Computed values

Compound & System & Method & Remark & Result \\
\hline
bare Ru(0001) & C atom (bonded to 3 H and C) of intact adsorbed EtSH, coverage 0.99 per nm² & RPBE ΔSCF on r2SCAN+rVV10 geometries & not checked against measurements; at best metastable, as a reacted form is lower & core-level C 1s binding-energy shift (relative to C bonded to 3 H and C in gaseous EtSH, after adding the adsorbate-free surface's work function) -0.81 eV \\
Zn_2 on clean Ti-terminated TiN(111) & unreacted with the surface & PBEsol & the same calculation in r2SCAN+rVV10 missed its lab check; the program warned about an electronic state; the slab's magnetism may be an artefact & energy of the heaped or upright form less the flat-lying form 1.41 eV \\
SiBr4 on clean NiAl(110) & intact molecule, surface coverage 1.08 nm^-2 & rev-vdW-DF2 & the same calculation in r2SCAN+rVV10 missed its lab check; at best metastable, as a reacted form is lower in r2SCAN+rVV10 & adsorption energy (negative if bound) -0.44 eV \\
Cl-terminated Si(100)-(2×1) (one Cl per dimer atom) & etch step (*Ge)2(*SiCl)SiCl + HCl(g) → (*Ge)(*SiCl)SiCl2 + *GeH (HCl breaking the Si-Ge back bond; Ge in place of two of the site's Si neighbours), in-plane cell area of 1.18 nm² & r2SCAN+rVV10 & - & length of the new Si-Cl bond in the product 2.06 Å; length of the new Ge-H bond in the product 1.54 Å \\
one Cr adatom on freestanding monolayer h-BN with a ring vacancy of six atoms & - & r2SCAN+rVV10 & not checked against measurements; the atom falls into the opening, which then holds it; leaving the opening costs more & barrier to pass through the sheet from where it lands 0.00 eV \\
a single Co adatom on Mo(100) & - & r2SCAN+rVV10 & this method missed its lab check on barriers; functionals disagree on its spin; the slab's magnetism may be an artefact & hopping diffusion barrier in the easiest direction 0.938 eV; hopping diffusion barrier in the second easiest direction 1.052 eV; barrier for exchange with a surface atom 1.211 eV \\
gaseous AgF2 & name: silver difluoride & B2GP-PLYP-D3(BJ)//ωB97X-D3(BJ) & not checked against measurements & vertical electron affinity 4.44 eV; adiabatic electron affinity 4.64 eV; anion vertical detachment energy 4.97 eV \\
O overlayer of adatoms on Si-terminated NbSi2(10-12) & A = 1.53 nm² & r2SCAN+rVV10//rev-vdW-DF2 & not checked against measurements & mean formation energy per adsorbate (0.7 per nm², against O2(g)) -3.95 eV \\
the reaction SiH3Cl* → SiH2Cl* + H* on W(110) & - & optB88-vdW//rev-vdW-DF2 & not checked against measurements & reaction energy (each species adsorbed separately) -0.38 eV \\
dissociation of adsorbed SiF4 into adsorbed SiF3 and an adsorbed F atom on Si-terminated PtSi(011) (axes b < a < c) & - & harmonic transition-state theory on RPBE//rev-vdW-DF2 & - & log10 of the backward rate constant in s⁻¹ (300 °C, per site at unit coverages) -6.0; log10 of the reaction probability per collision from the gas (300 °C) -13.4 \\
OH-terminated α-cristobalite SiO2(101) (single silanols, 4.9 OH/nm²) & bis(ethylcyclopentadienyl)ruthenium adsorbed on a full inhibitor layer of (dimethylamino)trimethylsilane (bound by SiMe3(NMe2) + H* → SiC3H9* + C2H7N; 2.5 per nm²), less one molecule per cell,, supercell area of 1.63 nm² & rev-vdW-DF2//r2SCAN+rVV10 & not checked against measurements & molecular adsorption energy (negative if bound) -0.74 eV \\
amorphous indium-zinc oxide (1:1 In:Zn) & O atom (bonded to 3 In; 3.32 Å from the defect) at an O vacancy holding two H (charge 0; as two H on metals; the missing O was bonded to 4 In; nearest metals In at 2.1 Å, In at 2.1 Å, In at 2.3 Å, In at 2.5 Å and In at 3.5 Å) & r2SCAN & not checked against measurements; a learned potential made the glass; includes a lasting rearrangement of the glass; with the core hole its sign may differ & initial-state O 1s binding-energy shift (relative to its element's mean in the defect-free film) -0.44 eV; initial-state O 1s binding-energy shift (relative to the same atom without the defect) -0.01 eV \\
an isolated pair of neutral Ru and Ag atoms & lowest electronic state found, relative to the separate atoms & scalar-relativistic ωB97M-V & not checked against measurements & interaction energy (1.4 Å apart) 36.13 eV; interaction energy (1.5 Å apart) 23.51 eV; interaction energy (1.6 Å apart) 15.22 eV; interaction energy (1.8 Å apart) 5.884 eV; interaction energy (2 Å apart) 1.359 eV; interaction energy (2.2 Å apart) -0.629 eV \\
non-crystalline In–Ga–Zn oxide with [In]:[Ga]:[Zn] = 3:1:2 & In atom (bonded to 5 O; 2.97 Å from the defect) at interstitial H (charge +1; as a hydroxyl; nearest metals In at 2.6 Å, In at 2.7 Å, Ga at 2.9 Å, In at 3.0 Å and Ga at 3.1 Å) & LAK on r2SCAN geometries & such values missed their lab check, which had only other elements; a learned potential made the glass & quadrupole coupling C_Q of ¹¹⁵In -191 MHz \\
amorphous SiOₓ with x = 1.5 (modelled as Si44O66) & reaction Si-Si + NH3 → Si-NH2 + H-Si of one molecule with one Si-Si bond, at one 2.42 Å bond picked for a low transition state, with the attacked Si bonded to 2 O and 2 Si, and the leaving Si to 2 O and 2 Si at angles of 101°, 105° and 125° to the bond & PBE0-D3(BJ) on r2SCAN+rVV10 geometries & barely checked against measurements; the glass is a bond-switching model; probably about 0.2 eV too low, to judge by coupled cluster on molecules; the search may have missed a lower form & transition-state energy (relative to the free gas and the empty glass) 1.87 eV \\
pseudomorphic Zn on Ir(110) & 3 monolayers & r2SCAN+rVV10 & - & work function 4.03 eV; shortest distance from the first layer to substrate Ir 2.59 Å; Bader charge per atom of the first layer 0.39 e; magnitude of the top layer's Hirshfeld spin moment per atom 0.00 μB \\